formula & space group & case & theory & remark & result \\
\hline
Al atom replacing Si at the coincident-lattice interface between tetragonal MoSi$_2$(110) and the O-terminated (0001) face of α-quartz SiO$_2$ & - & solute at the most compressed of the Si sites, 1.59 nm² of interface per solute, matching 9:7 surface unit cells, rotated 19°, SiO$_2$ at 4.4% and 4% strain & r²SCAN & not checked against measurements; an idealized interface, with no sites tried inside the SiO2; the partner has distorted & segregation energy from a substitutional site in bulk MoSi2 (negative if bound) -0.37 eV \\
Y,V-codoped polar orthorhombic Hf$_{0.5}$Zr$_{0.5}$O$_2$ (Pca2₁) with 9.38% Y and 9.38% V on the cation sites & - & zero stress, one Hf$_{13}$Zr$_{13}$Y$_3$V$_3$O$_{64}$ special quasirandom structure (SQS) & r2SCAN+rVV10 & the polar phase is strongly distorted & mean static permittivity (at fixed strain) 33.3; static permittivity along the long axis a (at fixed strain) 25.3; static permittivity along b (at fixed strain) 32.4; static permittivity along the polar axis c (at fixed strain) 42.1 \\
the reaction HBr* → Br* + H* on Si-terminated tetragonal MoSi2(112) precovered with 6.5 Br per nm² & - & 1.24 nm² cell & harmonic transition-state theory on rev-vdW-DF2 & this method missed its lab check on clean surfaces' barriers; the layer has a lower arrangement that the search missed; the surface itself rearranges & log10 of the reaction probability per collision from the gas (300 °C, if the layer doesn't block it) -3.1 \\
ligand exchange Ta(N(CH$_3$)$_2$)5 + BH$_3$ → TaH(N(CH$_3$)$_2$)4 + BH$_2$N(CH$_3$)$_2$ in the gas phase & - & - & ωB97M-V//ωB97X-D3(BJ) & not checked against measurements & transition-state enthalpy at 298 K (relative to the separated reactants, singlet path, step 2 of 2) -107.2 kJ/mol \\
rutile SnO$_2$ & P4$_2$/mnm, No. 136 & Ga$_{Sn}$-Al$_{Sn}$, charge-state-specific ground-state geometry & HSE06 & the supercell may bias an open shell's anisotropy; not checked against measurements & change in formation energy at a hydrostatic volume change of -1.5% (charge -1, Fermi level at the valence band top) -216 meV; change in formation energy at a hydrostatic volume change of +1.5% (charge -1, Fermi level at the valence band top) 197 meV; change in formation energy at -2% biaxial strain in the (001) plane (charge -1, Fermi level at the valence band top) -264 meV; change in formation energy at +2% biaxial strain in the (001) plane (charge -1, Fermi level at the valence band top) 164 meV; change in formation energy at -1% strain under uniaxial stress along [100] (charge -1, Fermi level at the valence band top) -20 meV; change in formation energy at +1% strain under uniaxial stress along [100] (charge -1, Fermi level at the valence band top) 24 meV \\
SnCl$_4$ + Si$_2$Cl$_6$ → Sn(SiCl$_3$)Cl$_3$ + SiCl$_4$ silylation transition state in the gas phase & - & reaction path with 2S+1 = 1 & ωB97X-D3(BJ) & - & magnitude of the imaginary frequency 172 cm-1; Sn-Si distance (additional bond between the two reactants) 2.93 Å; Sn-Si Mayer bond order (additional bond between the two reactants) 0.25; Sn-Cl distance (additional bond between the two reactants) 3.08 Å; Sn-Cl Mayer bond order (additional bond between the two reactants) 0.15; total Hirshfeld charge on the first reactant's atoms -0.07 e \\
low-k OSG Si-C scission by OH⁻(aq) with N(CH$_3$)$_4$⁺(aq) (cluster model Si(OSiH$_3$)(OH)$_2$-CH$_3$) & - & extra explicit H2O: 3, etchant: 1 mol/L, preassociated, mechanism: associative & PBE0-D3(BJ)/SMD//B3LYP-D4 & this method missed its lab check; B3LYP-D4 and ωB97M-V disagree, so the saddle may be misplaced & Gibbs energy barrier at 25 °C (largest rise from the reactants or any minimum reached first) 136.2 kJ/mol; log10 of the Eyring rate per bond in s⁻¹ (25 °C, 1 mol/L of preassociated etchant) -11.1 \\
unsupported (10$\bar{1}$1)-oriented slab of 6 cation layers from the P-3m1 hexagonal polymorph of La$_2$O$_3$ & - & indexing cell 3.9 × 3.9 × 6.1 Å, surface cell 2×1, H$_2$O coverage per face: 3 per 55 Å² & r2SCAN+rVV10 & not checked against measurements & change from the bulk in the spacing between cation layers 1 and 2 (counted from the surface, mean of both faces) 3.8 %; change from the bulk in the spacing between cation layers 2 and 3 (counted from the surface, mean of both faces) -2.0 %; change from the bulk in the spacing between cation layers 3 and 4 (counted from the surface, mean of both faces) 1.1 % \\
wurtzite AlN & - & H$_{i}$-Ge$_{Al}$, charge 0, Cs symmetry, local vibrational mode: the 2nd highest of 3 & r²SCAN & - & isotope shift of the harmonic wavenumber (D in place of the defect's H) -449.9 cm-1; harmonic H/D wavenumber ratio (D in place of the defect's H) 1.386 \\
theta-Al$_2$O$_3$ & - & Mg$_{Al}$-F$_{O}$, charge -1, spin 1/2, on the O site with 3 Al at a mean 1.83 Å and the Al site with 6 O at a mean 1.93 Å, about C1 symmetry, nucleus: Al with 4 O at 1.74 to 1.84 Å, 2.63 Å from the atom with the most spin & HSE06 & this charge is never the stable one; the isotropic part lacks core polarization & isotropic ²⁷Al hyperfine coupling a 161 MHz; axial ²⁷Al hyperfine coupling b (A∥ = a + 2b) 13.7 MHz \\
HfO$_2$ with an amorphous structure & - & reaction Hf-O + H2S → Hf-SH + H-O of one molecule with one Hf-O bond, breaking one 2.12 Å bond, chosen for its low saddle-point energy, between an attacked Hf with 7 O ligands and a leaving O linking 3 Hf at 103° and 141° to the bond & r2SCAN+rVV10 & a learned potential made the glass; the attacked bond doesn't fully break; a higher saddle may lie on the way & calculated gap of the cell at Γ (at the transition state) 4.30 eV \\
otherwise pristine GaP(001)-2×4 in the mixed-dimer model & - & reaction AsH3(g) + CH3* → AsH2* + CH4(g) (exchange with a surface group; the molecule's H atom bonds to the surface group's C atom, and the rest of the molecule stays on the surface) at a surface Ga atom, H* on an P next to the site, 2.36 nm² cell & transition-state theory on RPBE//r2SCAN+rVV10 & not checked against measurements; the barrier may be largely the molecule's release from another site & log10 of the rate of crossing the barrier in s⁻¹ (from the gas at 1 Torr, per free site, 400 °C) -11.7; log10 of the rate of crossing the barrier in s⁻¹ (from the gas at 1 Torr, per free site, 550 °C) -9.2; log10 of the rate of crossing the barrier in s⁻¹ (from the gas at 1 Torr, per free site, 700 °C) -7.4 \\
reaction Ni(CH2CHCH2)Cp(g) + 3 CH3CH(CH3)OH(g) → Ni(s) + 3 CH3C(CH3)O(g) + 8/3 CH3CHCH2(g) & - & - & optB88-vdW//rev-vdW-DF2 & this method missed its lab check, putting depositions too far uphill & electronic reaction energy -0.26 eV; reaction free energy with each gas at 1 bar (200 °C) -2.22 eV; reaction free energy with each gas at 1 bar (300 °C) -2.58 eV; reaction free energy with each gas at 1 bar (400 °C) -2.94 eV \\
SiH$_2$Cl$_2$* → SiH$_2$Cl* + Cl* on Ni/Si-terminated NiSi(111) with 6.9 Cl/nm² preadsorbed & - & surface cell area 1.16 nm² & RPBE//rev-vdW-DF2 & the layer rearranges into a higher form than its reference, and a lower one may exist & reverse activation barrier from the separately adsorbed products 1.29 eV \\
near-interface V_O, monoclinic ZrO$_2$(001) on amorphous SiO$_2$ & - & 0.6 Å into the amorphous SiO2 from interface 2, at a site bonded to 1 Si + 1 Zr, Fermi level at the VBM of monoclinic ZrO2, against O2 molecules & HISS & one site in one model; not converged with the cell's size; not checked against measurements & formation energy (charge +2) -2.78 eV \\
amorphous oxide of In and Ga in the atomic ratio 3:1 & - & O atom (bonded to 4 In; 2.60 Å from the defect) at an O vacancy with one H 3.2 Å away (charge -1; as H on metal; the missing O was bonded to 4 In; the metals nearest to the vacant site are In at 1.8 Å, In at 1.8 Å, In at 2.4 Å, In at 3.8 Å and In at 3.8 Å) & HSE06 on r2SCAN geometries & such values missed their lab check; a learned potential made the glass; metals trap two of the electrons, and in HSE06 such forms are almost never as stable as charge +1 & quadrupole coupling C_Q of ¹⁷O -1.80 MHz \\
F/Si(100)-(2×1) with F-Si-Si-F dimers & - & etch step F2(g) → F (on a further Si) + F (on the site's neighbour Si and the site's own Si), with the surface's Si-Si (the named bond) parted (the first reaction of F2 near the Si-Si back bond of (*Si)2(*SiF)SiF; biaxially strained by -2%), 1.14 nm² surface cell & rev-vdW-DF2//r2SCAN+rVV10 & not checked against measurements & adsorption energy before reaction (negative if bound) -0.16 eV; reaction energy (from the separated reactants to the product) -5.50 eV \\
Os2Al3 & I4/mmm & free-standing 0.71 nm thick (001) film, 5 atomic layers, both faces Al-terminated and cut 1.26 Å above the next Os layer, 300 K, current along [110] & r²SCAN & not checked against measurements & ballistic conductance per width 4.30 G₀/nm; ballistic conductance per cross-sectional area 0.471 ×10¹⁵ S/m²; ratio to the bulk's ballistic conductance per area 0.844; ratio to the bulk's conductivity (at the same constant relaxation time) 0.978 \\
clean Ag(111) & - & ordered monolayer of the carboxylic acid C12H22O2 (R-COOH → RCOO* + ½ H2, R = undec-10-enyl), packing density 3.97 molecules/nm², 2 per supercell & rev-vdW-DF2 & this kind of calculation missed its lab check; such tilts were far too large & mean tilt of the tails from the surface normal 46.5 degrees \\
reaction of Ti(OH)$_3$Cl with H$_2$O to form Ti(OH)$_4$ and HCl in the gas phase & - & - & ωB97X-D3(BJ) & - & activation entropy at 298 K and 1 bar (from separated reactants, singlet path) -153.6 J/(mol K); zero-point contribution to the activation enthalpy (from separated reactants, singlet path) -2.7 kJ/mol \\
pristine wurtzite ZnO(10$\bar{1}$0) & - & F atom (in F4W; bonded to W, and to Zn of the surface) of the adsorbed product of the step WF5* → WF4* + F* (earlier: WF6 dissociates at its bond to F), adsorbate coverage of 0.75 per nm² & r2SCAN on r2SCAN+rVV10 geometries & the product may have lower forms; less sure, as electrons probably drifted into a level that the hole pulls down & Bader charge of F (with the core hole, counting its charge) -0.01 e; adsorbate's gain of Bader electrons with the core hole (which overstates the charge transfer) 0.31 \\
Cl/Al(111) at a coverage of 14.5 atoms/nm² & - & recoil ejection of Cl from the surface, outermost Cl atom with 1 Cl-Al bond to the surface, 4.307 eV recoil along the outward surface normal, 0.83 nm² cell, 0 K, single trajectory & r2SCAN molecular dynamics & - & angle of its flight from the normal (as the Cl3Al comes clear) 17 degrees; kinetic energy of its lateral motion (as the Cl3Al comes clear) 0.05 eV; kinetic energy of its rotation and vibration (as the Cl3Al comes clear) 0.77 eV; kinetic energy of the slab (as the Cl3Al comes clear) 0.47 eV; largest displacement in the slab (as the Cl3Al comes clear) 0.45 Å \\
glassy Ga$_2$O$_3$ & - & Ga atom (neighbours O at 1.80, 1.82, 1.85 and 1.92 Å; nearest metal Ga at 2.93 Å; 2.25 Å from the defect) at an O vacancy with one H 2.1 Å away (charge 0; as H on metal; the missing O was bonded to 3 Ga; the metals nearest to the vacant site are Ga at 1.1 Å, Ga at 1.8 Å, Ga at 3.0 Å, Ga at 3.5 Å and Ga at 3.7 Å) & r²SCAN & not checked against measurements; a learned potential made the glass; this method's Ga and In couplings were 30 to 70% too small in two measured radicals; the isotropic part lacks core polarization; this form is never the stable one in HSE06 & isotropic ⁶⁹Ga hyperfine coupling -24.4 MHz; principal ⁶⁹Ga hyperfine value (smallest in size) -21.4 MHz; principal ⁶⁹Ga hyperfine value (middle in size) -25.7 MHz; principal ⁶⁹Ga hyperfine value (largest in size) -26.2 MHz \\
reaction Ni(CH2CHCH2)(Cp)* → Ni(CH2CHCH)(Cp)* + H* on Ni-terminated δ-Ni2Si(100) (axes b < a < c) precovered with 22.9 Ni per nm² & - & surface cell area 1.05 nm² & r2SCAN+rVV10//rev-vdW-DF2 & the same calculation in rev-vdW-DF2 missed its lab check on clean surfaces' barriers; the barrier may be too high, as the path starts above the reactants' lowest state; may include the slab's own magnetism; the program warned about an electronic state & energy of the transition state relative to the gas-phase reactant -3.65 eV \\
reaction TiCpCl3* → TiCl3* + (Cp)* on Al-terminated γ-TiAl(110) precovered with 19.0 Ti per nm² & - & surface cell area 1.37 nm² & harmonic transition-state theory on r2SCAN+rVV10//rev-vdW-DF2 & the same calculation in rev-vdW-DF2 missed its lab check on clean surfaces' barriers; the barrier may be far too high, as the path may not begin at the reactant's lowest pose; the surface itself rearranges; the layer rearranges into a lower form than its reference; the path may rise further; only an estimate, as no saddle converged; the slab's lower magnetic state isn't used; may be too fast, as any rise to the separated fragments isn't counted & log10 of the reaction probability per collision from the gas (300 °C) 0.0 \\
clean Ru(0001) & - & band of the symmetric Ru-C stretch of CH bonded to two C and Ru (2 modes per cell) at the reacting site after the step RuCp2 → Ru(C5H5)* + C5H5*, cell area 1.0 nm² & r2SCAN+rVV10 & such values missed their lab check in r2SCAN+rVV10; the product may have lower forms & harmonic wavenumber of the band's lowest mode 301 cm-1; harmonic wavenumber of the band's highest mode 309 cm-1 \\
gaseous InCl2(NHtBu) & - & name: (tert-butylamido)dichloroindium & binary-encounter-Bethe (BEB) theory on G0W0 levels//ωB97X-D3(BJ) & not checked against measurements & total electron-impact ionization cross section at 10 eV 0.0852 Å²; total electron-impact ionization cross section at 12 eV 0.546 Å²; total electron-impact ionization cross section at 15 eV 3.29 Å²; total electron-impact ionization cross section at 20 eV 8.92 Å²; total electron-impact ionization cross section at 30 eV 16.7 Å²; total electron-impact ionization cross section at 50 eV 23.2 Å² \\
amorphous Si2N2O with 1.7 NH2, 3.4 OH and 3.4 NH per nm² & - & reaction NH2* + N2H4 → NHNH2* + NH3 (surface group's replacement), 1.18 nm² cell & HSE06-D3(BJ)//r2SCAN+rVV10 & its edge-sharing tetrahedra may be unusually reactive; one patch of a glass that a learned potential made & calculated gap of the thin slab with its surface states (after the step, with any gaseous product gone) 5.25 eV; highest occupied level of the slab (after the step, with any gaseous product gone, relative to vacuum) -6.41 eV; lowest unoccupied level of the slab (after the step, with any gaseous product gone, relative to vacuum) -1.17 eV \\
C & Fd-3m & Mg on C's site next to interstitial H, net spin 2 μB at charge +1 and 1 μB at charge 0 & HISS & such values missed their lab check & relaxation energy (charge +1, from the geometry of charge 0) 0.20 eV; Huang Rhys factor (charge +1, from the geometry of charge 0) 3.0; effective phonon energy (charge +1, along the +1/0 configuration coordinate) 69 meV; relaxation energy (charge 0, from the geometry of charge +1) 0.24 eV; Huang Rhys factor (charge 0, from the geometry of charge +1) 3.4; effective phonon energy (charge 0, along the +1/0 configuration coordinate) 70 meV \\
fivefold-coordinated site on ScF$_3$(100) & - & ligand transfer F* + HCl → Cl* + HF, which hands Cl to a top Sc atom (originally bonded to 5 F), 1.62 nm² surface cell & r2SCAN+rVV10 & this method missed its lab check on barriers; a barrierless path may exist; a higher saddle may lie on the way; a lower path may exist; a more strongly bound state lies off this path; the saddle covers only a later part of the step; the saddle may be that of another motion & overall barrier (largest rise from any state to a later one, desorption included) 1.05 eV \\
clean GaAs(110) surface & - & surface As atom (bonded to 3 Ga, and to C of the adsorbate; 0.5 Å below the adsorbate-free surface's top heavy atom) beside intact adsorbed hexafluorobutadiene, adsorbate coverage of 0.74 per nm² & PBEsol ΔSCF on r2SCAN+rVV10 geometries & its lab check passed, but had no case like this & core-level As 3d5/2 binding-energy shift (relative to the substrate's own line) 0.67 eV \\
unpassivated Ge(100) reconstructed into asymmetric dimers with p(2×2) periodicity & - & gain peak (mostly the antisymmetric C-H stretch of CH3 bonded to Si) in the infrared difference spectrum (after less before, reacting groups only, field normal to the surface, 20 cm-1 line width) of the step SiMe3(NMe2) → SiMe3* + NMe2*, cell area 1.3 nm² & r2SCAN+rVV10 & not checked against measurements; the product may have lower forms & infrared intensity gained (per cell, as that of one line of the same height) 14 km/mol \\